Simulation summary

| Compound | System | Theory | Remark | Result |
|---|---|---|---|---|
| aminated m-HfO2(001) with 3.8 NH2 and 3.8 OH per nm², all in bridging positions | recoil ejection of Hf from the surface, kick along the outward normal to the Hf atom, which has 5 Hf-O and 1 Hf-N bonds to the surface and lies 2.15 Å below the highest atom, 1.06 nm² cell at 0 K, one trajectory after a recoil of 12.29 eV, the departing fragment being the kicked atoms with any ligands that hung on them, less any that have broken away | r2SCAN molecular dynamics | may be off, as the trajectory didn't conserve energy well | magnetic moment within the departing fragment's atomic spheres (at 14.8 fs) 0.00 μB; magnetic moment within the departing fragment's atomic spheres (at 31.3 fs) 0.00 μB; magnetic moment within the departing fragment's atomic spheres (at 50.8 fs) 0.00 μB; magnetic moment within the departing fragment's atomic spheres (at 76.3 fs) 0.00 μB; magnetic moment within the departing fragment's atomic spheres (at 109.3 fs) 0.00 μB; magnetic moment within the departing fragment's atomic spheres (at 154.3 fs) 0.00 μB |
| H/W(110) at a coverage of 10.6 atoms/nm² | recoil ejection of WH from the surface, collective kick of the WH unit (shared ligands in) along the surface normal, outward, 10 W–W, 2 W–H and 2 H–W bonds to the surface, W at −1.06 Å relative to the highest atom, 0.85 nm² cell, 0 K, one 11.46 eV trajectory, departing species = kicked atoms with ligands that went along, minus any shed | r2SCAN molecular dynamics | - | magnetic moment within the departing fragment's atomic spheres (at 170.28 fs) 4.40 μB; magnetic moment within the departing fragment's atomic spheres (at 222.61 fs) 4.50 μB; magnetic moment within the departing fragment's atomic spheres (at 281.18 fs) 4.54 μB |
| Si(100)-(2×1), with one H on each dimer atom, then modified (H replaced by I: 3.4 per nm²) | recoil ejection of SiI from the surface, kick along the outward normal to the group SiI as a whole, which has 3 Si-Si bonds to the surface and whose Si lies 2.27 Å below the highest atom, 1.18 nm² cell at 0 K, one trajectory after a recoil of 31.27 eV, the departing fragment being the kicked atoms with any ligands that hung on them, less any that have broken away | r2SCAN molecular dynamics | - | magnetic moment within the departing fragment's atomic spheres (at 8.52 fs) 0.00 μB; magnetic moment within the departing fragment's atomic spheres (at 17.23 fs) 0.00 μB; magnetic moment within the departing fragment's atomic spheres (at 26.04 fs) 0.00 μB; magnetic moment within the departing fragment's atomic spheres (at 34.98 fs) 0.38 μB; magnetic moment within the departing fragment's atomic spheres (at 44.04 fs) 0.08 μB; magnetic moment within the departing fragment's atomic spheres (at 53.25 fs) 0.00 μB |
| monolayer of MoS2, then modified (S replaced by 2 O: 11.5 per nm²) | recoil ejection of MoO4 from the surface, kick along the outward normal to the group MoO4 as a whole with ligands that it shared with its neighbours, which has 2 Mo-O and 3 O-Mo bonds to the surface and whose Mo lies 1.85 Å below the highest atom, 1.40 nm² cell at 0 K, one trajectory after a recoil of 24.06 eV, the departing fragment being the kicked atoms with any ligands that hung on them, less any that have broken away | r2SCAN molecular dynamics | - | magnetic moment within the departing fragment's atomic spheres (at 190.41 fs) 0.23 μB; magnetic moment within the departing fragment's atomic spheres (at 215.84 fs) 0.44 μB |
| H-terminated Si0.5Ge0.5(100)-(2×1), one H per dimer atom, with added O at 3.3 nm⁻² | recoil ejection of SiO2 from the surface, E_kick = 16.15 eV away from the surface along its normal, on SiO2 as a whole incl. bridging ligands, single run, 1 Si-Ge, 1 Si-O and 2 O-Si anchoring bonds, Si 2.69 Å below the topmost atom, 1.22 nm² cell, 0 K, fragment tracked as kicked atoms with attached ligands, dissociated ones removed | r2SCAN molecular dynamics | - | magnetic moment within the departing fragment's atomic spheres (at 7.64 fs) 0.00 μB; magnetic moment within the departing fragment's atomic spheres (at 16.3 fs) 0.00 μB; magnetic moment within the departing fragment's atomic spheres (at 25.28 fs) 0.00 μB; magnetic moment within the departing fragment's atomic spheres (at 37.28 fs) 0.00 μB; magnetic moment within the departing fragment's atomic spheres (at 50.78 fs) 0.00 μB; magnetic moment within the departing fragment's atomic spheres (at 65.63 fs) 0.00 μB |
| non-crystalline InGaZnO4 with OH, rearranged, then with 6.9 bromine per nm² replacing OH | recoil ejection of InBr from the surface, 8.896 eV kick of the InBr group as a whole away from the surface along its normal, attached through 3 In-O and 2 In-Br bonds, In 1.83 Å below the topmost atom, 1.16 nm² cell at 0 K, one trajectory, fragment = kicked atoms with any co-departing ligands, minus dropped ones | r2SCAN molecular dynamics | a learned potential made the glass | magnetic moment within the departing fragment's atomic spheres (at 197.04 fs) 0.18 μB; magnetic moment within the departing fragment's atomic spheres (at 248.04 fs) 0.34 μB; magnetic moment within the departing fragment's atomic spheres (at 305.03 fs) 0.45 μB; magnetic moment within the departing fragment's atomic spheres (at 374.03 fs) 0.47 μB; magnetic moment within the departing fragment's atomic spheres (at 437.03 fs) 0.45 μB |